DFT results

DFT-PBEsol run on dhcp palladium (space group P6₃/mmc) (remark: without LO-TO splitting) finished: highest zone-center phonon = 232 cm-1